{"compound": "Ir (fcc) sigma-7 (321)[-111] symmetric tilt grain boundary with Co solute", "system": "substituting for Ir 0.5 Å from the boundary plane, one solute atom per 0.83 nm²", "method": "DFT-r2SCAN", "remark": "this method missed its lab check", "solute segregation energy, referenced to a substitutional site in bulk Ir (negative values favour segregation) [eV]": 0.01}